Calculated properties

According to r2SCAN, GaAgMg (space group Pnma) has a crystal density of 6.23 g/cm^3, a formation energy with respect to competing phases of 19 meV per atom, a cohesive energy of 2.61 eV per atom and a Fermi-level density of states of 0.23 per eV per atom.